Calculated properties

single Sb atom on free-standing graphene with a C monovacancy whose 3 edge atoms are substituted by N, where it lands, in a periodic sheet of 71 atoms by r²SCAN+rVV10 -> E_vac − E_F on the atom's side 3.87 eV
slab of Mo(110) with preadsorbed O (0.50 ML, 2×1 pattern, threefold hollow positions) and 7.2 F atoms subsequently adsorbed per nm², 1.12 nm² cell by RPBE//r²SCAN+rVV10 (remark: a rebuilt layer, which a real surface needn't reach; r2SCAN+rVV10 missed its lab check on level shifts) -> WF 5.58 eV, modification-induced work function change, ΔΦ 0.69 eV
OH adlayer on the Si-terminated C49-TiSi₂(021) surface (a < c < b), 1.36 nm² cell by rev-vdW-DF2 -> Φ at 5.9 adsorbates per nm² 3.85 eV, mean net charge per adsorbate from Bader analysis, coverage 5.9 per nm² -0.81 e, Φ at 7.4 adsorbates per nm² 3.75 eV, mean net charge per adsorbate from Bader analysis, coverage 7.4 per nm² -0.81 e
Al3Sc [Pm-3m], free-standing 0.61 nm thick (100) film, 3 atomic layers, both faces Al-terminated, with 6 H atoms/nm² adsorbed in an ordered layer on the top face by PBEsol on rescaled r²SCAN geometries (remark: this method missed its lab check on elements' work functions) -> electron work function W, mean of the top and bottom sides 4.22 eV
atomic I adlayer on the Mo/Si-terminated (110) surface of tetragonal MoSi₂, 1.25 nm² cell by rev-vdW-DF2 -> Φ at 0.8 adsorbates per nm² 4.88 eV, mean net charge per adsorbate from Bader analysis, coverage 0.8 per nm² -0.43 e, Φ at 1.6 adsorbates per nm² 5.10 eV, mean net charge per adsorbate from Bader analysis, coverage 1.6 per nm² -0.38 e, Φ at 2.4 adsorbates per nm² 5.23 eV, mean net charge per adsorbate from Bader analysis, coverage 2.4 per nm² -0.35 e
Ru [P6₃/mmc], isolated [0001] wire in vacuum, 0.49 nm in diameter,, 6 atoms per repeat by PBEsol on rescaled r²SCAN geometries (remark: this method missed its lab check on elements' work functions) -> work function Φ 4.58 eV
NiAl [Pm3̄m], freestanding 1.21 nm thick membrane with (110) surface orientation, made, 6 atomic layers by RPBE on rescaled r²SCAN geometries (remark: this method missed its lab check on elements' work functions) -> work function Φ 4.64 eV
RuAl [Pm3̄m], freestanding 1.05 nm thick membrane with (110) surface orientation, made, 5 atomic layers, with 7.9 H atoms/nm² adsorbed in an ordered layer on the top face by PBEsol on rescaled r²SCAN geometries (remark: this method missed its lab check on elements' work functions) -> electron work function W, mean of the top and bottom sides 4.92 eV
Al adatom layer on the (211) face of iridium, 1.09 nm² cell by rev-vdW-DF2 -> Φ at 0.9 adsorbates per nm² 5.33 eV, mean net charge per adsorbate from Bader analysis, coverage 0.9 per nm² 1.54 e, Φ at 3.7 adsorbates per nm² 4.90 eV, mean net charge per adsorbate from Bader analysis, coverage 3.7 per nm² 1.53 e, Φ at 5.5 adsorbates per nm² 4.83 eV, mean net charge per adsorbate from Bader analysis, coverage 5.5 per nm² 1.50 e
initially bare Al(111), after adsorbing 1.2 N per nm², 0.83 nm² cell by RPBE//r²SCAN+rVV10 (remark: a rebuilt layer, which a real surface needn't reach; r2SCAN+rVV10 missed its lab check on level shifts) -> WF 3.89 eV, modification-induced work function change, ΔΦ -0.13 eV
Au [Fm3̄m], freestanding 0.24 nm thick membrane with (111) surface orientation, made, 1 atomic layer by RPBE on rescaled r²SCAN geometries (remark: this method missed its lab check on elements' work functions) -> work function Φ 5.52 eV
initially clean Pt(111) after adsorption of 7.5 O atoms per nm², 0.80 nm² cell by rev-vdW-DF2//r²SCAN+rVV10 (remark: a rebuilt layer, which a real surface needn't reach; r2SCAN+rVV10 missed its lab check on level shifts; r2SCAN+rVV10's magnetism here may be an artefact) -> WF 6.32 eV, modification-induced work function change, ΔΦ 0.39 eV
initially clean W(110) after adsorption of 28.3 O atoms per nm², 0.85 nm² cell by rev-vdW-DF2//r²SCAN+rVV10 (remark: a rebuilt layer, which a real surface needn't reach; r2SCAN+rVV10 missed its lab check on level shifts) -> WF 6.93 eV, modification-induced work function change, ΔΦ 1.93 eV
initially clean Cu(110) after adsorption of 2.8 S atoms per nm², 0.72 nm² cell by rev-vdW-DF2//r²SCAN+rVV10 (remark: r2SCAN+rVV10 missed its lab check on level shifts) -> WF 5.07 eV, modification-induced work function change, ΔΦ 0.34 eV
coherently strained Co on Fe(110), 2 monolayers by r²SCAN+rVV10 -> WF 4.92 eV, minimum first-layer–substrate Fe distance 2.43 Å, Bader atomic charge averaged over the first layer -0.05 e, absolute Hirshfeld spin moment per atom of the top layer 1.95 μ_B, top-layer d-band center, ε_d − E_F -1.96 eV
one Fe atom on free-standing graphene with a Stone-Wales defect, where it lands, in a periodic sheet of 72 atoms by r²SCAN+rVV10 -> E_vac − E_F on the atom's side 4.31 eV